Calculated properties

formula	space group	theory	density of states N(E) averaged over approximately EF ± 0.2 eV [states/eV per atom]
Ti4ZnInN2	P-6m2, no. 187	HSE	0.318